Computed values

r2SCAN+rVV10 gives the reaction [C6H5O3P]H* + HfCl4 → [C6H5O3P]HfCl3* + HCl at a full inhibitor layer of phenylphosphonic acid (bound by PhPO3H2 → PC6H6O3* + ½ H2; 2.0 per nm²) on W(110) (clean surface) (cell footprint 1.48 nm²) an atoms-in-molecules (AIM) charge of the reacting O atom at the transition state of -1.44 e, an atoms-in-molecules (AIM) charge of the reacting H atom at the transition state of 0.47 e, an atoms-in-molecules (AIM) charge of the reacting Hf atom at the transition state of 2.52 e and an atoms-in-molecules (AIM) charge of the reacting Cl atom at the transition state of -0.51 e.

r2SCAN+rVV10 gives the reaction O-H* + HfCl4 → O-HfCl3* + HCl at a full inhibitor layer of (dimethylamino)dimethyl(3,3,3-trifluoropropyl)silane (bound by SiMe2(C2H4CF3)(NMe2) + H* → SiC5H10F3* + C2H7N; 2.1 per nm²) on a-SiO2 with a surface OH coverage of 4.1 per nm² (cell footprint 1.45 nm²) (remark: one patch of a glass that a learned potential made; the slab has a lower form) an atoms-in-molecules (AIM) charge of the reacting O atom at the transition state of -1.49 e, an atoms-in-molecules (AIM) charge of the reacting H atom at the transition state of 0.47 e, an atoms-in-molecules (AIM) charge of the reacting Hf atom at the transition state of 2.48 e and an atoms-in-molecules (AIM) charge of the reacting Cl atom at the transition state of -0.46 e.

r2SCAN+rVV10 predicts that the reaction [C4H10O3Si]H* + HfCl4 → [C4H10O3Si]HfCl3* + HCl at a full inhibitor layer of butyltrihydroxysilane (bound by Si(nBu)(OH)3 + OH* → SiC4H11O3* + H2O; 4.2 per nm²), less one molecule per cell, on amorphous HfO2 with 6.7 OH per nm² (1.19 nm² cell) (remark: an unconfirmed saddle; one patch of a glass that a learned potential made; the reference layer relaxed to a lower form) has an atoms-in-molecules (AIM) charge of the reacting O atom at the transition state of -1.46 e, an atoms-in-molecules (AIM) charge of the reacting H atom at the transition state of 0.48 e, an atoms-in-molecules (AIM) charge of the reacting Hf atom at the transition state of 2.48 e and an atoms-in-molecules (AIM) charge of the reacting Cl atom at the transition state of -0.52 e.

r2SCAN+rVV10 predicts that the reaction Ru(chd)(CO)2* + H2 → Ru(chd)(CO)2(H2) (which leaves the surface) on TiN(111), with a full layer of O in the places of the next N, and H on one O in three, carrying the product of Ru(chd)(CO)3 → Ru(chd)(CO)2* + CO (cell footprint 0.93 nm²) has an atoms-in-molecules (AIM) charge of the reacting O atom at the transition state of -1.24 e and an atoms-in-molecules (AIM) charge of the reacting Ru atom at the transition state of 0.74 e.

r2SCAN+rVV10 gives the reaction O-H* + MoCl5 → O-MoCl4* + HCl at a full inhibitor layer of FC6H4NH2 (bound by FC6H4NH2 + OH* → C6H5NF* + H2O; 3.6 per nm²), less one molecule per cell, on a-Al2O3 with a surface OH coverage of 7.2 per nm² (cell footprint 1.11 nm²) (remark: one patch of a glass that a learned potential made; the slab has a lower form) an atoms-in-molecules (AIM) charge of the reacting O atom at the transition state of -1.24 e, an atoms-in-molecules (AIM) charge of the reacting H atom at the transition state of 0.47 e, an atoms-in-molecules (AIM) charge of the reacting Mo atom at the transition state of 2.13 e and an atoms-in-molecules (AIM) charge of the reacting Cl atom at the transition state of -0.54 e.

r2SCAN+rVV10 predicts that the reaction Mo(CO)2(NO)* + H2 → MoH(CO)2(NO)* + H* (with that H on an atom that held the fragment) on amorphous WO3 with 4.1 OH per nm² (a model of tungsten's native oxide), carrying the product of O-H* + Mo(MeCp)(CO)2(NO) → O-Mo(CO)2(NO)* + MeCpH (cell footprint 1.46 nm²) (remark: one patch of a glass that a learned potential made; the precursor's own reaction is doubtful) has an atoms-in-molecules (AIM) charge of the reacting O atom at the transition state of -1.19 e and an atoms-in-molecules (AIM) charge of the reacting Mo atom at the transition state of 1.64 e.

r2SCAN+rVV10 gives the reaction O-[C6H11]* + MoCl5 → O-MoCl4* + [C6H11]Cl* at a full inhibitor layer of 3-hexyne (bound by hexyne + H* → C6H11*; 2.8 per nm²), less one molecule per cell, on wurtzite CoO(0001) with 5.7 bridging OH per nm² (a model of cobalt's native oxide) (1.40 nm² cell) (remark: an unconfirmed saddle; its electronic state is in doubt) an atoms-in-molecules (AIM) charge of the reacting O atom at the transition state of -1.01 e, an atoms-in-molecules (AIM) charge of the reacting C atom at the transition state of 0.15 e, an atoms-in-molecules (AIM) charge of the reacting Mo atom at the transition state of 1.95 e and an atoms-in-molecules (AIM) charge of the reacting Cl atom at the transition state of -0.30 e.

r2SCAN+rVV10 predicts that the reaction Mo(cht)(CO)2* + H2 → MoH(cht)(CO)2* + H* (with that H on an atom that held the fragment) on amorphous MoO3 with 4.1 OH per nm² (a model of molybdenum's native oxide), carrying the product of Mo(cht)(CO)3 → Mo(cht)(CO)2* + CO (cell footprint 1.46 nm²) (remark: one patch of a glass that a learned potential made; the precursor's own reaction is doubtful; the reference surface relaxed to a lower form; the surface rearranged as it relaxed) has an atoms-in-molecules (AIM) charge of the reacting O atom at the transition state of -1.07 e and an atoms-in-molecules (AIM) charge of the reacting Mo atom at the transition state of 1.66 e.

r2SCAN+rVV10 gives the reaction C3H9OSi* + H2 → C3H10OSi + H* at a full inhibitor layer of (dimethylamino)trimethylsilane (bound by SiMe3(NMe2) + H* → SiC3H9* + C2H7N; 2.5 per nm²) on amorphous RuO2 film on Ru(0001) bearing 3.8 OH/nm² (model of the native oxide on Ru) (cell footprint 1.57 nm²) (remark: an unconfirmed saddle; one patch of a glass that a learned potential made; the saddle covers only part of the step; the top comes before the co-reactant splits) an atoms-in-molecules (AIM) charge of the reacting O atom at the transition state of -1.33 e.

r2SCAN+rVV10 gives the reaction O-H* + Hf(NEtMe)4 → O-Hf(NEtMe)3* + HNEtMe (Hf(NEtMe)4 = tetrakis(ethylmethylamido)hafnium) on hydroxylated wurtzite ZnO(0001), with 5.6 bridging OH per nm² (1.08 nm² cell) (remark: crowded by its periodic images; other bonds change too; the polar slab has an unscreened field) an atoms-in-molecules (AIM) charge of the reacting O atom at the transition state of -1.31 e, an atoms-in-molecules (AIM) charge of the reacting H atom at the transition state of 0.57 e, an atoms-in-molecules (AIM) charge of the reacting Hf atom at the transition state of 2.58 e and an atoms-in-molecules (AIM) charge of the reacting N atom at the transition state of -1.22 e.

r2SCAN+rVV10 gives the reaction O-H* + Ru(EtCp)2 → O-Ru(EtCp)* + EtCpH (Ru(EtCp)2 = bis(ethylcyclopentadienyl)ruthenium) at a full inhibitor layer of (dimethylamino)trimethylsilane (bound by SiMe3(NMe2) + H* → SiC3H9* + C2H7N; 2.5 per nm²), less one molecule per cell, on amorphous Si2N2O with 1.7 NH2, 3.4 OH and 3.4 NH per nm² (1.18 nm² cell) (remark: one patch of a glass that a learned potential made; the slab has a lower form) an atoms-in-molecules (AIM) charge of the reacting O atom at the transition state of -1.51 e, an atoms-in-molecules (AIM) charge of the reacting H atom at the transition state of 0.25 e, an atoms-in-molecules (AIM) charge of the reacting Ru atom at the transition state of 0.79 e and an atoms-in-molecules (AIM) charge of the reacting C atom at the transition state of -0.12 e.